First-principles data

Crystal, Symmetry, System, Functional, Remark, Result
amorphous indium-gallium oxide (1:1 In:Ga), -, "Ga atom (with a share of the trapped electrons; neighbours O at 1.84, 1.94, 2.04 and 2.12 Å; nearest metal In at 2.76 Å; 1.73 Å from the defect) at an O vacancy (charge 0; the missing O was bonded to 3 In and 1 Ga; nearest metals Ga at 1.7 Å, In at 2.0 Å, In at 2.5 Å, In at 2.7 Å and In at 3.2 Å)", LAK on r²SCAN geometries, such values missed their lab check; a learned potential made the glass; it may ionize in a larger cell, quadrupole coupling C_Q of ⁷¹Ga 14.0 MHz; field-gradient asymmetry η 0.45
alpha-tellurium dioxide, P4_12_12, "C in an interstitial position (C_i), at the chemical-potential limit giving the lowest formation energy, Δμ(C) = -0.92 eV (elemental reference)", r²SCAN with HSE06 band edges, a lower state may be missing; not checked against measurements, formation energy with Fermi level at valence band top (charge +4) -5.12 eV; formation energy with Fermi level at valence band top (charge +3) -3.00 eV; formation energy with Fermi level at valence band top (charge +2) -1.14 eV; formation energy with Fermi level at valence band top (charge +1) 2.08 eV; formation energy with Fermi level at valence band top (charge 0) 4.16 eV; formation energy with Fermi level at valence band top (charge -1) 7.24 eV
"a stack of α-In2Se3-type Ga2Se3 (fourfold side down), α-In2Se3-type Ga2Se3 (fourfold side down) and α-In2Se3-type Ga2Se3 (fourfold side up) (bottom to top) in AbBcA BaAcB AcBbA stacking", -, "sites lettered from the bottom, anions in capitals", r²SCAN+rVV10, not checked against measurements, share of the conduction band minimum on layer 2 from the bottom 3 %; share of the conduction band minimum on layer 3 from the bottom 0.00 %
Os (osmium), P6_3/mmc, dissolved Co, RPBE on r²SCAN geometries, the same calculation in r2SCAN missed its lab check on differences between solutes, "equilibrium activation energy of diffusion by vacancies, from its most stable site 5.61 eV"
"NiSi(010) without adsorbates, in the Pnma convention that takes b as the shortest axis", -, "reaction [C4H9S]* + HfCl4 → Cl* + [C4H9S]HfCl3* at a full inhibitor layer of butanethiol (bound by BuSH → C4H9S* + H*; 4.4 per nm²), A = 1.13 nm², P = 10 Pa", transition-state theory on r²SCAN+rVV10, "not checked against measurements; other bonds change too; the product can fall back, so it assumes a further step that takes 1 s; the slab has a lower form; with estimated vibrations", "log10 of the net rate per site in s⁻¹, ignoring competing reactions (150 °C) -3.5; log10 of the net rate per site in s⁻¹, ignoring competing reactions (250 °C) -5.3; log10 of the net rate per site in s⁻¹, ignoring competing reactions (350 °C) -6.6"
bare cobalt(0001), -, "reaction [C6H5N]H* + Hf(NMe2)4 → [C6H5N]Hf(NMe2)3* + HNMe2 (Hf(NMe2)4 = tetrakis(dimethylamido)hafnium) at a full inhibitor layer of aniline (bound by aniline → C6H6N* + ½ H2; 2.0 per nm²), A = 1.47 nm², P = 10 Pa", transition-state theory on rev-vdW-DF2//r²SCAN+rVV10, not checked against measurements; an unconfirmed saddle; with estimated vibrations, log10 of the rate constant of the reaction from the adsorbed state in s⁻¹ (250 °C) 1.5
"amorphous mixed oxide of indium, gallium and zinc in the atomic proportions 1:3:2", -, "O atom (neighbours Ga at 1.87 Å (which has 5 O), Ga at 1.90 Å (4 O), Zn at 1.98 Å (4 O); 3.96 Å from the defect) at an O vacancy (charge +2; the missing O was bonded to 1 In, 1 Ga and 1 Zn; nearest metals In at 2.2 Å, Ga at 2.5 Å, Zn at 2.7 Å, Zn at 3.0 Å and Ga at 3.8 Å), broadened by 1 eV, energy scale aligned to the experimental peak of ZnO", r²SCAN with a full core hole, such values missed their lab check; a learned potential made the glass; includes a lasting rearrangement of the glass, onset of the O K-edge absorption (where the cross-section reaches 0.25 Mb) 532.41 eV; centroid of the O K-edge absorption (over 528 to 548 eV) 538.84 eV; peak energy of the O K-edge absorption (1st of 2 peaks) 534.4 eV; peak energy of the O K-edge absorption (2nd of 2 peaks) 541.7 eV
the reaction HCHO* → HCO* + H* on Al/Rh-terminated RhAl(110), -, -, harmonic transition-state theory on RPBE//rev-vdW-DF2, -, "log10 of the forward rate constant in s⁻¹ (200 °C) 10.3; log10 of the forward rate constant in s⁻¹ (300 °C) 10.9; log10 of the forward rate constant in s⁻¹ (400 °C) 11.3; log10 of the backward rate constant in s⁻¹ (300 °C, per site at unit coverages) 6.5; log10 of the reaction probability per collision from the gas (300 °C) -3.0"